Computed values

| Crystal | Symmetry | System | Theory | Calculated E_g [eV] | expt. |
|---|---|---|---|---|---|
| intermetallic LaAl₂ | No. 191 | - | r2SCAN meta-GGA | 0.00 | LaAl2 (Fd-3m): band gap 0 eV (a metal, no gap) |
| Al₄TeSeS₂ | No. 156 | - | PBE+D3(BJ) | 0.30 | - |
| Cs₆OBr₄ | No. 167 | - | PBEsol+D3(BJ) | 1.82 | - |
| ordered Al₀.₇₅In₀.₂₅ | No. 221 | +1.5% equibiaxial strain in (111) | DFT-LDA | 0.00 | - |